First-principles data

Compound	Symmetry	Functional	Remark	Conduction-band effective mass [m₀]
Al3N2P	P31m	DFT (PBEsol)	-	0.24
K2NaIBr2	Immm	vdW-DF	-	0.38
ordered Ba0.25Ca0.75S	Cmmm	HSE06 hybrid DFT	doubtful	0.42
Cu2ZnSiS2Se2	C2	r2SCAN meta-GGA	-	0.18
ScInSSe	R3m	SCAN+rVV10	-	0.53
CsLaSe2	R-3m	DFT (PBEsol)	-	0.54
Gd6TeO12	R-3	r2SCAN meta-GGA	-	0.68
LiNi2IO6	R3	r²SCAN+rVV10	-	0.60
ordered ZnHf0.5Ti0.5N2	P2/m	rSCAN	-	0.73
Ca4PBiBr2	P2/m	r²SCAN+SOC	doubtful	0.40
RbNa2H3	Immm	r2SCAN meta-GGA	-	0.68
Rb2MnCl5Br	I4mm	SCAN+rVV10	-	0.96
CaB2ZrS3O3	P1	WC	-	1.50
calcium selenogallate (CaGa2Se4)	I422	DFT (PBEsol)	-	0.30
Li4SrSb2	R-3m	r2SCAN meta-GGA	-	0.38
CoAg3C6P6	P-31m	DFT-LDA	doubtful: it relaxed to a cell whose proportions differ from the given one's by over 8%	3.31